Computed values

crystal; symmetry; case; method; optical constant n at 589 nm; refractive-index anisotropy at 589 nm
InLaBa2Se5; Cmc2_1, orthorhombic; gap: HSE06, wavelength: 589, thickness: 500; r²SCAN with independent particles and HSE06's gap, at 589 nm; 2.71; 0.151